Computed values

Within r2SCAN meta-GGA, the Cu-Zn-Al compound Cu$_{2}$ZnAl (space group Pmm2) is found to have a shortest Cu–Al bond length of 2.56 Å and a shortest Cu–Zn bond length of 2.57 Å.